According to WC, Fe5CoAl6 in Cmmm has a magnetic moment of 0.27 μB per atom.
At the DFT (r2SCAN) level, a neutral Ti vacancy in Mg2TiRh4In in P4/mmm (32-atom cell) shows a density of states within about 0.4 eV of the Fermi level of 0.384 states/eV per atom.
At the DFT (PBEsol) level, the (010) surface of Na2CuF4 in P21/c (9.2 Å film) shows an ionization energy of 5.43 eV.
According to rev-vdW-DF2, a neutral Ga vacancy (site 2 of 3) in InGa5As6 in P-4m2 (24-atom cell, from the pure elements) (remark: doubtful: it includes the strain energy of another functional's geometry) has a formation energy of 2.72 eV.